Computed values

α-In2Se3 monolayer, at +4% biaxial strain, uniform polarization reversal at fixed lattice, starting with the fourfold metal below and sixfold above, s is the path length over all atoms by r²SCAN+rVV10 (remark: not checked against measurements) -> height of the middle anion above the metals' mean at s = 2.16 Å 0.09 Å, height of the middle anion above the metals' mean at s = 2.46 Å 0.00 Å